Q: What does HSE06 with spin-orbit coupling where it matters, averaged at 300 K, over all directions give for AgZn2GaSe4 in I-42m, tetragonal?
A: The direction-averaged hole mass from HSE06 is 0.76 m_e.

Q: What does r2SCAN give for a (001) slab of Nb2Te in P4/nmm, tetragonal?
A: The γ_surf is 0.08 J m⁻².

Task: estimate the PBEsol result for PrSbTe in P4/nmm, tetragonal (wavelength: 555, thickness: 200).
Answer: lowest plasma energy Ep over electric-field directions 1.78 eV, plasma frequency anisotropy ωp,mid/ωp,max along the principal axes 1, reflectance (555 nm) 38 %, Q_LSP (−ε′/ε″) at 555 nm 0.00, lightness L* 67.8 and CIELAB a* -6

Task: estimate the r2SCAN+rVV10 result for Ag2HgSiS4 in Pmn21.
Answer: B0 64 GPa